Simulation summary

r2SCAN+D3(BJ) run on VSnS2Se2 in Pm, sheet, 2 layers finished: average nearest-neighbour interatomic distance = 2.466 Å, separation of the outermost nuclei along the surface normal = 8.942 Å, mean spacing of neighbouring layers = 5.922 Å
DFT-LDA run on Ni2CuSb in Fm-3m, neutral Ni vacancy, 32-atom cell, from the pure elements (remark: doubtful: it includes the strain energy of another functional's geometry) finished: formation enthalpy = 0.24 eV
HSE12s run on Y3ZnGa2 in P4/mmm, (110) surface, 7.4 Å film finished: computed band gap = 0.00 eV
mBEEF run on AlGaSc, (001)-oriented slab, ~8 Å thick, indexed on the ordered crystal's axes, outermost Ga replaced by In finished: electronic density of states near the Fermi level (within about 0.2 eV) = 0.519 states/eV per atom
PET-OMat-S (machine-learned potential) run on SnAg4Sb in P4/mmm, (101) surface plane, film thickness 13.6 Å finished: surface energy per unit area = 0.52 J m-2
PET-OMAD-S (machine-learned potential) run on BiPd2Sr in Pna2_1 finished: lowest optical-branch frequency at the BZ center (negative for an imaginary mode) = 24.40 1/cm
r²SCAN run on Ga2PAs in P1, aluminum-on-gallium substitution (site 3 of 4), in-plane biaxial strain of +2%, (010) orientation (pseudocubic {110}), 1-in-16 substitution (remark: doubtful) finished: substitution energy E_sub = -0.39 eV
r2SCAN+D3(BJ) run on technetium trichloride in R-3m, ruthenium-on-technetium substitution, site fraction 1/6 finished: a-axis length = 10.17 Å, c-axis lattice parameter = 20.24 Å, average distance from the dopant site to its 7 nearest neighbors = 2.403 Å, change in cell volume per atom = -1.150 %
GGA-PBEsol run on Zn2Mg3 in Immm, (100) surface plane, film thickness 8.8 Å finished: surface energy per unit area = 0.93 J m-2
r²SCAN run on Zn3Cd4MgS8 in Pm, neutral missing cadmium atom (site 4 of 4), 32-atom simulation cell finished: mean radial displacement of the defect's first coordination shell (positive outward) = -0.104 Å, largest displacement of a host atom = 0.181 Å
WC run on magnesium cyanamide in P6_3/mmc, (11-20) surface plane, film thickness 8.1 Å finished: electron affinity (EA) = 1.81 eV
BLYP run on AlIr2NbSr in I-4m2 finished: electronic density of states near the Fermi level (within about 0.4 eV) = 0.811 states/eV per atom